Calculated properties

Formula & Space group & System & Method & Result \\
\hline
Li4CdIn2GeTe2S6 & P2 & - & r2SCAN & enthalpy of formation -0.94 eV atom⁻¹ \\
bismuth monosulfide & P$\bar{3}$m1 & neutral bismuth-site vacancy, bismuth chemical potential at its upper limit & r²SCAN+rVV10 & defect formation energy 0.71 eV \\
O$_{6}$Sn$_{3}$W & C2/c & - & PBEsol & calculated band gap 1.83 eV \\
Cs2TeF6 & Fm-3m & - & r²SCAN+rVV10 & volume per atom 21.2 Å³/atom \\
Cu$_{2}$GeSe$_{2}$Te & Cc & (010) face & r²SCAN+rVV10 & specific surface energy 0.52 J/m² \\
ordered CoGe$_{0.5}$Si$_{0.5}$ & P2$_{1}$ & - & r2SCAN & enthalpy of formation -0.22 eV atom⁻¹ \\
Al$_{4}$Ga$_{2}$MnTa & P4/mmm & (112) face, slab: large & r2SCAN & r²SCAN adsorption energy of H -0.27 eV \\
MoO$_{7}$SnTi & P2$_{1}$/m & - & r²SCAN+rVV10 & modulus of elasticity in shear 52 GPa; Young's modulus E 132 GPa \\
Zr2Be4H3 & Pm & - & r2SCAN & density 4.45 g/cm³; atomization energy per atom 4.06 eV atom⁻¹; DOS at E$_{F}$ 0.177 per eV per atom \\
ordered CaSe$_{0.5}$S$_{0.5}$ & R$\bar{3}$m & - & r²SCAN+rVV10 & enthalpy of formation -2.40 eV atom⁻¹ \\
NiP$_{4}$Pd & P$\bar{1}$ & - & r²SCAN+D4 & bulk modulus B$_{0}$ 124 GPa \\
CsNbSBr4 & C2 & - & r2SCAN & high-frequency dielectric constant ε$_{∞}$ (r2SCAN) 4.13 \\
Ca$_{3}$K$_{2}$P$_{7}$Rh$_{9}$ & P$\bar{6}$ & - & r²SCAN+rVV10 & density 5.93 g/cm³; atomization energy per atom 4.88 eV atom⁻¹; DOS at E$_{F}$ 0.418 per eV per atom \\
Al$_{3}$SiTaW & C222$_{1}$ & - & r2SCAN & density 8.59 g/cm³; atomization energy per atom 5.43 eV atom⁻¹; DOS at E$_{F}$ 0.347 per eV per atom \\
MoSnW$_{2}$ & P4/nmm & - & r2SCAN & enthalpy of formation 0.16 eV atom⁻¹ \\
Hf$_{2}$Rh$_{2}$SnTe & P$\bar{4}$m2 & - & r2SCAN & enthalpy of formation -0.95 eV atom⁻¹ \\